Formula, Symmetry, System, Method, Remark, Result
HfSn3O8, Pmmm, at 3 GPa, GGA-PBE, doubtful, hole mass (harmonic mean over directions) 1.779 m_e
hexagonal AlGaSc2O6, P-6m2, -2% biaxial strain in the (0001) plane, LDA, -, "hole mass (harmonic mean over directions) 1.193 m_e; energy relative to the unstrained cell 10.20 meV/atom; mean in-plane stress, positive in tension -7.889 GPa"